First-principles data

At the DFT-LDA level, anatase TiO2 with beryllium replacing 1 of the titanium atoms and 1 beryllium interstitial in every 16 formula units (lowest arrangement found, stress-free, space group P1, the ideal anatase cell's axes a ≤ b) (remark: not checked against measurements) shows a lattice constant a of 3.741 Å, a lattice constant b of 3.746 Å, a lattice constant c of 9.446 Å, a volume per formula unit of 33.09 Å³ and a largest deviation of a cell angle from 90° of 0.1 degrees.